## SnHgSeTe (space group Pm)
rVV10 results
average distance from the Hg site to its 3 nearest neighbors: 3.054 Å